Simulation summary

With r²SCAN, we obtain for Nb4AlCN4 [R3m] (at 7.5 GPa) a unit cell dimension a of 3.031 Å, a length of lattice vector c of 38.45 Å, a D_calc of 7.598 g/cm³, a mean NN distance of 2.129 Å and an average nearest-neighbor distance at the 6-coordinate Al site of 2.064 Å.

Calculations on Mn2AsBr [P3m1, trigonal] (P = 3 GPa) with rVV10 yield a unit cell dimension a of 3.827 Å, a length of lattice vector c of 6.634 Å, a D_calc of 5.223 g/cm³, a mean NN distance of 2.474 Å, a shortest bond length from Mn to its first coordination sphere of 2.426 Å and a longest center-to-vertex distance in the Mn coordination polyhedron of 2.751 Å.